compound, space group, case, functional, remark, result
zincblende BP, F-43m, "B-site W (WB), in the q = -1 charge state", DFT (PBEsol), "from a small supercell, whose images affect the defect strongly", W self-force constant (same in all directions) 31.9 eV/Å²
cubic BAs, -, "B-site W (WB), charge state -1, W relaxed off-center, resembling an interstitial–vacancy pair", DFT (r2SCAN), "rough, as its electronic state depends on the k-points", on-site force constant of W along the softest direction 26.5 eV/Å²; W self-force constant in the principal direction of intermediate stiffness 27.8 eV/Å²; W self-force constant along the stiffest principal axis 30.1 eV/Å²
β-Ga2O3, C2/m, "Ga-site W (WGa), defect with net charge +3 on a six-coordinate (octahedral) Ga site", DFT (r2SCAN), -, on-site force constant of W along the softest direction 34.5 eV/Å²; W self-force constant in the principal direction of intermediate stiffness 37.6 eV/Å²; W self-force constant along the stiffest principal axis 43.7 eV/Å²
rutile SnO2, -, "Sn-site W (WSn), in the q = +2 charge state", hybrid DFT (HSE06), -, on-site force constant of W along the softest direction 28.6 eV/Å²; W self-force constant in the principal direction of intermediate stiffness 32.6 eV/Å²; W self-force constant along the stiffest principal axis 44.2 eV/Å²
zincblende GeSi, F-43m, "Ge-site W (WGe), ordered host lattice, charge-neutral defect, N↑ − N↓ = 2", hybrid DFT (HSE06), "from a small supercell, whose images affect the defect strongly", W self-force constant (same in all directions) 16.4 eV/Å²
bixbyite In2O3, Ia-3, "In-site W (WIn), In site with C2 symmetry, charge state +3", DFT (r2SCAN), -, on-site force constant of W along the softest direction 35.0 eV/Å²; W self-force constant in the principal direction of intermediate stiffness 39.8 eV/Å²; W self-force constant along the stiffest principal axis 46.2 eV/Å²
α-Al2O3, -, "Al-site W (WAl), neutral defect with 3 unpaired electrons", DFT (PBEsol), -, on-site force constant of W along the softest direction 31.8 eV/Å²; W self-force constant in the principal direction of intermediate stiffness 37.6 eV/Å²; W self-force constant along the stiffest principal axis 37.6 eV/Å²
zinc-blende GaAs, F-43m, "interstitial W, neutral", hybrid DFT (HSE06), "from a small supercell, whose images affect the defect strongly", W self-force constant (same in all directions) 12.0 eV/Å²
AlN, -, "Al-site W (WAl), q = +1, 2 unpaired spins", DFT (r2SCAN), -, on-site force constant of W along the softest direction 16.1 eV/Å²; W self-force constant in the principal direction of intermediate stiffness 33.8 eV/Å²; W self-force constant along the stiffest principal axis 33.8 eV/Å²